formula	symmetry	functional	result
monoclinic C₁₀H₁₆BrCuN₄S₂	C2/c	r²SCAN+rVV10	electrons per atom (filled shells, N 2p) 3.0; band centre from the valence band top (filled shells, N 2p) -6.87 eV; electrons per atom (filled shells, H 1s) 0.6; band centre from the valence band top (filled shells, H 1s) -6.72 eV; electrons per atom (filled shells, Cu 3d) 9.8; band centre from the valence band top (filled shells, Cu 3d) -0.90 eV
Sr2In2O5	C2/m	r2SCAN	electrons per atom (filled shells, In 5s) 0.6; band centre from the valence band top (filled shells, In 5s) -4.67 eV; electrons per atom (filled shells, In 5p) 0.8; band centre from the valence band top (filled shells, In 5p) -2.70 eV; electrons per atom (filled shells, O 2p) 5.1; band centre from the valence band top (filled shells, O 2p) -1.64 eV
La8CoNiPt2	P2/m	r2SCAN	electrons per atom (filled shells, Ni 3d) 8.8; band centre from the Fermi level (filled shells, Ni 3d) -2.28 eV; electrons per atom (filled shells, Pt 5d) 8.8; band centre from the Fermi level (filled shells, Pt 5d) -3.98 eV
tetragonal Zn₂BaGeSi	I4mm	r2SCAN	electrons per atom (filled shells, Ba 5p) 6.0; band centre from the Fermi level (filled shells, Ba 5p) -13.72 eV; electrons per atom (filled shells, Zn 3d) 10; band centre from the Fermi level (filled shells, Zn 3d) -7.71 eV; electrons per atom (filled shells, Ge 4s) 1.6; band centre from the Fermi level (filled shells, Ge 4s) -8.76 eV
TiFeGe	P-62m	r2SCAN	electrons per atom (filled shells, Ge 4p) 3.3; band centre from the Fermi level (filled shells, Ge 4p) -3.58 eV
tetragonal HfMgLa₂	P4/mmm	r2SCAN	electrons per atom (filled shells, La 5d) 2.7; band centre from the Fermi level (filled shells, La 5d) -1.22 eV; electrons per atom (filled shells, La 4f) 0.1; band centre from the Fermi level (filled shells, La 4f) -0.64 eV; electrons per atom (filled shells, Hf 5d) 2.7; band centre from the Fermi level (filled shells, Hf 5d) -0.86 eV
trigonal C₂H₅N₅	P3₁	r²SCAN+rVV10	electrons per atom (filled shells, C 2p) 2.6; band centre from the valence band top (filled shells, C 2p) -4.77 eV; electrons per atom (filled shells, H 1s) 0.5; band centre from the valence band top (filled shells, H 1s) -5.56 eV; electrons per atom (filled shells, N 2p) 3.4; band centre from the valence band top (filled shells, N 2p) -3.63 eV
cubic NiHoSb	F4̄3m	r2SCAN	electrons per atom (filled shells, Ho 5d) 2.3; band centre from the valence band top (filled shells, Ho 5d) -2.68 eV; electrons per atom (filled shells, Ni 3d) 8.9; band centre from the valence band top (filled shells, Ni 3d) -1.83 eV; electrons per atom (filled shells, Sb 5s) 1.5; band centre from the valence band top (filled shells, Sb 5s) -9.99 eV
trigonal CaBa₃Ge₂O₆	P3̄m1	r2SCAN	electrons per atom (filled shells, Ba 5p) 5.9; band centre from the valence band top (filled shells, Ba 5p) -12.23 eV; electrons per atom (filled shells, Ge 4s) 1.2; band centre from the valence band top (filled shells, Ge 4s) -5.46 eV; electrons per atom (filled shells, Ge 4p) 1.6; band centre from the valence band top (filled shells, Ge 4p) -2.97 eV
monoclinic MgAgGe₂O₆	C2/c	r2SCAN	electrons per atom (filled shells, O 2p) 5.1; band centre from the valence band top (filled shells, O 2p) -3.39 eV
Cu3V(PO4)4	Pm	r2SCAN	electrons per atom (filled shells, O 2p) 5.0; band centre from the Fermi level (filled shells, O 2p) -4.14 eV
Nb2V3W6	C2/m	r2SCAN	electrons per atom (filled shells, Nb 4d) 4.4; band centre from the Fermi level (filled shells, Nb 4d) -2.03 eV; electrons per atom (filled shells, V 3d) 3.9; band centre from the Fermi level (filled shells, V 3d) -1.50 eV; electrons per atom (filled shells, W 5d) 5.0; band centre from the Fermi level (filled shells, W 5d) -2.49 eV
tetragonal InPd₇Ca₂P₃	I4̄m2	r2SCAN	electrons per atom (filled shells, P 3p) 4.0; band centre from the Fermi level (filled shells, P 3p) -4.01 eV
trigonal Bi₂K₃Rb₃	P3m1	r²SCAN+rVV10	electrons per atom (filled shells, Rb 4p) 6.0; band centre from the valence band top (filled shells, Rb 4p) -12.13 eV; electrons per atom (filled shells, K 3p) 6.0; band centre from the valence band top (filled shells, K 3p) -15.12 eV; electrons per atom (filled shells, Bi 6s) 1.8; band centre from the valence band top (filled shells, Bi 6s) -8.98 eV
tetragonal Zr₂Y₂O₅Se₂	I4/mmm	r2SCAN	electrons per atom (filled shells, Se 4p) 4.7; band centre from the valence band top (filled shells, Se 4p) -1.81 eV
tetragonal Ir₄TiLa₂Ge₃	P4̄m2	r2SCAN	electrons per atom (filled shells, La 5d) 2.2; band centre from the Fermi level (filled shells, La 5d) -2.80 eV; electrons per atom (filled shells, La 4f) 0.2; band centre from the Fermi level (filled shells, La 4f) -2.11 eV; electrons per atom (filled shells, Ti 3d) 2.8; band centre from the Fermi level (filled shells, Ti 3d) -2.32 eV